Simulation summary

Crystal	Space group	Method	min. optical phonon freq. at Γ (imag. as negative) [cm⁻¹]	Total EPC strength λ	Mean free path of electrons at room temperature [nm]
SrZn2AlSi	Imm2, no. 44	PBEsol	106.7	0.227	17.29